Simulation summary

Within r2SCAN+rVV10, CaHI (P4/nmm, No. 129) is found to have a total magnetic moment per atom of 0.00 μ_B/atom.
La2MgO4 (P42/ncm) was studied in DFT (r2SCAN), where its electronic dielectric permittivity εel (r2SCAN meta-GGA) equals 4.44.
Within rev-vdW-DF2, NbMoTe₂Se₂ (P-6m2, No. 187) is found to have a volume of 23.1 Å^3/atom.
Within rev-vdW-DF2, umangite (Cu₃Se₂) is found to have a total magnetic moment per atom of 0.00 μ_B/atom.
Within GW (G0W0@r2SCAN), KBr₂(ClO₂) (C2, No. 5) is found to have a calculated electronic band gap of 2.86 eV.
Zn₂AlSbTe₂ (Imm2, No. 44) was studied in hybrid DFT (HSE06), where its calculated electronic band gap equals 2.25 eV.
Within r2SCAN, of the electrons alone, at long wavelengths, KZn(CO₃)F (P-6, No. 174) is found to have a n of 1.572 and a double refraction of 0.125.
B1 MgS was studied in r2SCAN, of the electrons alone, at long wavelengths, where its n equals 2.213 and its double refraction equals 0.000. In the lab, MgS (Fm-3m) shows a refractive index of 2.268 (at 589 nm, 298 K).
Mo₃Te₂Br₂ (R3, No. 146) was studied in a learned potential, quasi-harmonic to first order, on a structure that the potential relaxed and DFT didn't, where its axial thermal expansivity (1/c)(dc/dT) at 300 K from an ML potential equals 10.1 ppm/°C.
Within r2SCAN+rVV10, La₂MgSi₂I₂ (Immm, No. 71) is found to have a total magnetic moment per atom of 0.00 μ_B/atom.
Within hybrid DFT (HSE06), NaClO2 (C2/c) is found to have a calculated minimum direct band gap of 4.25 eV.
Within Boltzmann equation in PET-OMAD, on a structure that the potential relaxed and DFT didn't, CaCo₂O₄ (P2/m, No. 10) (temperature: 300) is found to have a MLIP-BTE fraction of phonon thermal conductivity arising from intermode tunneling at 300 K of 1 %, a Γ_4ph/Γ_total of heat-carrying modes (300 K, BTE, ML potential) of 4 % and a phonon MFP at 50% of cumulative κL at 300 K from the Boltzmann transport equation with an MLIP of 23.7 nm.
Within r2SCAN, of the electrons alone, at long wavelengths, Rb2Sr2W3O12 (C2) is found to have a n of 1.538 and a double refraction of 0.022.
Within DFT-PBE, Os₂AlSi (Fm-3m, No. 225) is found to have a ΔHf of -0.37 eV per atom.
Within hybrid DFT (HSE06), MgSn₄Te₅ (P3m1, No. 156) is found to have a calculated electronic band gap of 0.99 eV.
KLuS2 (R-3m) was studied in HSE06+D3, where its ΔHf equals -2.16 eV per atom.